First-principles data

r2SCAN gives BaCu2O3 (Cmmm) a DOS within ~0.4 eV of E<sub>F</sub> of 0.293 states/eV per atom.
r2SCAN predicts that LaTiNi (Pnma, no. 62) has a DOS within ~0.4 eV of E<sub>F</sub> of 0.973 states/eV per atom, an arithmetic mean of the Voigt and Reuss shear moduli of 18.45 GPa, an aggregate Young's modulus Y (VRH) of 51.06 GPa, a ν<sub>H</sub> of 0.384, a longitudinal sound velocity v<sub>l</sub> (polycrystalline) of 3.845 km/s and a polycrystalline transverse sound velocity of 1.671 km/s.
AM05 predicts that In<sub>2</sub>TiN<sub>3</sub> (Cmmm, no. 65) has a DOS within ~0.4 eV of E<sub>F</sub> of 0.356 states/eV per atom.
r2SCAN+SOC predicts that ZnLa<sub>5</sub>S<sub>8</sub> (I-4, no. 82) has a DOS within ~0.4 eV of E<sub>F</sub> of 0.230 states/eV per atom.
r2SCAN gives Y2Mo2O7 (Fd-3m) (+2% biaxial strain in the (001) plane) a DOS within ~0.4 eV of E<sub>F</sub> of 0.226 states/eV per atom, a spin polarisation near the Fermi level of 99.97 %, a max. atomic spin moment m<sub>s</sub> of 1.770 μ_B and a half-trace of the in-plane stress tensor (compression negative) of 6.802 GPa.
HSE12s gives NbWCu₂Al₄ (C2) a DOS within ~0.4 eV of E<sub>F</sub> of 0.437 states/eV per atom.
PBEsol predicts that Sn<sub>8</sub>GePb<sub>7</sub> (P-4, no. 81) (1 GPa) has a DOS within ~0.4 eV of E<sub>F</sub> of 0.194 states/eV per atom.
r2SCAN gives V<sub>2</sub>Sn<sub>3</sub>Se<sub>10</sub> (P-3m1, no. 164) a DOS within ~0.4 eV of E<sub>F</sub> of 0.371 states/eV per atom, a spin polarisation near the Fermi level of 70.69 % and a max. atomic spin moment m<sub>s</sub> of 1.560 μ_B.
HSE06 gives YGe<sub>3</sub> (I4/mmm, no. 139) a DOS within ~0.4 eV of E<sub>F</sub> of 0.368 states/eV per atom.
PBEsol predicts that AlNbCN (P4/mmm, no. 123) has a DOS within ~0.4 eV of E<sub>F</sub> of 0.256 states/eV per atom.
HSEsol predicts that RhZn<sub>13</sub> (C2/m, no. 12) has a DOS within ~0.4 eV of E<sub>F</sub> of 0.160 states/eV per atom.
BEEF-vdW predicts that Tl4Sb3PS4 (Cm) has a DOS within ~0.4 eV of E<sub>F</sub> of 0.181 states/eV per atom.
PBEsol gives Ag<sub>3</sub>Mn<sub>3</sub>VSe<sub>8</sub> (R-3m, no. 166) a DOS within ~0.4 eV of E<sub>F</sub> of 0.483 states/eV per atom, a spin polarisation near the Fermi level of 44.22 %, an arithmetic mean of the Voigt and Reuss shear moduli of 18.79 GPa, an aggregate Young's modulus Y (VRH) of 51.55 GPa, an elastic stiffness coefficient c<sub>11</sub> of 102.3 GPa and an elastic stiffness coefficient c<sub>12</sub> of 40.78 GPa.
PBEsol gives TaNb<sub>3</sub>As<sub>4</sub>Se<sub>4</sub> (C2, no. 5) a DOS within ~0.4 eV of E<sub>F</sub> of 0.641 states/eV per atom.
LDA gives CuCoC<sub>4</sub>N<sub>4</sub>Se<sub>4</sub> (I-4, no. 82) a DOS within ~0.4 eV of E<sub>F</sub> of 0.420 states/eV per atom, a spin polarisation near the Fermi level of -38.91 % and a max. atomic spin moment m<sub>s</sub> of 2.482 μ_B.
r2SCAN predicts that Nb<sub>15</sub>Cr (Cmmm, no. 65) has a DOS within ~0.4 eV of E<sub>F</sub> of 1.301 states/eV per atom.